orthorhombic KNaTaNbO₆ [Pmmm] by PBEsol => mean separation ⟨d⟩ between sodium and its 12 closest neighbors 2.798 Å